Calculated properties

With ωB97M-V//ωB97X-D3(BJ), we obtain for gaseous HfI3 (name: hafnium triiodide) (remark: a ground state's spin is unsure; spin-contaminated) an anion relaxation energy (E_relaxed − E_neutral geometry) of -0.17 eV.
Calculations on the reaction of the OH⁻ anion with SiF3–GeH3 (model compound for SiGe) that cleaves the Si–Ge linkage in water (explicit solvation by 3 further H2O, 1 mol dm⁻³ etchant, by an associative mechanism) with DLPNO-CCSD(T)/CBS//B3LYP-D4 plus ωB97M-V/SMD solvation (remark: this method missed its lab check; no saddle was found, so a constrained structure stands in for it) yield a ΔG of TS1 for Si-O bond formation at 25 °C with respect to the separate reactants of 46.8 kJ mol⁻¹ and a TS4 Gibbs free energy w.r.t. reactants at infinite separation (Si–O bond making, 25 °C) of -32.6 kJ mol⁻¹.